## RuAsBr [P6̄m2, No. 187], same cell size and shape as MoAsBr
rev-vdW-DF2 results
net magnetization: 0.45 μ_B/atom